{"formula": "Ta3CrSe8", "sg": "P-6m2, #187", "xc": "PBEsol+DMFT", "remark": "not the ground state", "maximum long-time d-shell magnetic moment in the paramagnetic phase [μ_B]": 2.383, "max. instantaneous d moment [μ_B]": 2.907}
{"formula": "Ti6C3N2", "sg": "C2/m", "case": "(110) surface, 4.3 Å film", "xc": "SG4", "remark": "doubtful: it includes the strain energy of another functional's geometry", "γ_surf [J/m^2]": 3.06}
{"formula": "(100)-oriented YZrGe surface", "sg": "P4/nmm, #129", "case": "8.3 Å thick film", "xc": "HSE06", "work function Φ [eV]": 3.43}
{"formula": "Sc3HfAl8", "sg": "P3m1, #156", "case": "neutral v_Sc defect (next to 12 Al, 1 Hf and 3 Sc), supercell size: 36 atoms", "xc": "optPBE-vdW", "electronic density of states near the Fermi level (within about 0.4 eV) [states/eV per atom]": 0.550}
{"formula": "Zr2MoB6", "sg": "P6/mmm, #191", "xc": "SG4", "computed energy band gap [eV]": 0.00}
{"formula": "(10-10)-oriented Y3IrNi2Al3 surface", "sg": "P-62m, #189", "case": "6.0 Å thick film", "xc": "r²SCAN+rVV10", "work function Φ [eV]": 2.95}
{"formula": "(100)-oriented Nb3MoCN2 surface", "sg": "Immm, #71", "case": "10.9 Å thick film", "xc": "vdW-DF3-opt2", "remark": "doubtful: it includes the strain energy of another functional's geometry", "γ_surf [J/m^2]": 1.98}
{"formula": "Ti4GaSn", "sg": "P-6m2, #187", "case": "Ge_Ga defect, 1 out of 6", "xc": "HSE06", "ΔE_sub [eV]": -0.44}
{"formula": "Mg5Ni", "sg": "P-62m, #189", "case": "neutral v_Mg defect (next to 9 Mg and 3 Ni), supercell size: 36 atoms", "xc": "MS-B86bl", "electronic density of states near the Fermi level (within about 0.4 eV) [states/eV per atom]": 0.473}
{"formula": "Y2ZnIn", "sg": "P4/mmm", "case": "(110) surface, 7.6 Å film", "xc": "HSE06", "work function Φ [eV]": 3.72}
{"formula": "(110)-oriented WRu2Si surface", "sg": "P4/mmm, #123", "case": "4.0 Å thick film", "xc": "PBEsol", "work function Φ [eV]": 4.83}
{"formula": "LiMnO2", "sg": "Fddd, #70", "case": "Cd_Li defect, 1 out of 8", "xc": "PBEsol", "computed E_LUMO − E_HOMO [eV]": 0.000}
{"formula": "NbIrNi4", "sg": "F-43m, #216", "case": "neutral v_Ni defect, supercell size: 24 atoms", "xc": "HSE03", "remark": "doubtful", "total spin moment ms of the cell [μ_B]": 11.23}
{"formula": "FeSnPb", "sg": "Ima2", "xc": "SevenNet-l3i5 (machine-learned potential)", "Voigt–Reuss–Hill shear modulus [GPa]": 17.82, "VRH-averaged elastic modulus E [GPa]": 50.00, "highest Γ-point phonon frequency of the simulation cell [cm-1]": 150.8, "mixing energy relative to FeSn2 and FePb2 in the I4/mcm structure [meV/atom]": 33.10, "Poisson's ratio (Voigt–Reuss–Hill average)": 0.403, "polycrystalline longitudinal elastic wave velocity vl [km/s]": 3.297}
{"formula": "ScCoCuIn", "sg": "F-43m", "case": "neutral Cu-on-Sc antisite, 32-atom cell, from the pure elements", "xc": "PBEsol", "remark": "doubtful", "formation energy [eV]": 1.64}
{"formula": "ordered CuI0.5Cl0.5", "sg": "P-4m2, #115", "xc": "r2SCAN", "average volume per atom [Å3/atom]": 23.1}